Calculated properties

## Sn2YLaSb2O12 in P31m
B1WC results
theoretical VBM–CBM gap: 3.4 eV

## MgBa2AsSb(100) in Cmc21, film thickness 4.7 Å
HISS+SOC results
remark: doubtful: it includes the strain energy of another functional's geometry
surface formation energy: 0.5 J m-2

## AuAgRb2H6 in I4/mmm
DFT (LDA) results
remark: doubtful
conduction-band effective mass: 0.88 m₀

## PdPt6Fe in P4/mmm
PBEsol+DMFT results
max. long-lived d moment (PM state): 2.960 μ_B
maximum short-time (τ = 0) d-shell moment: 3.097 μ_B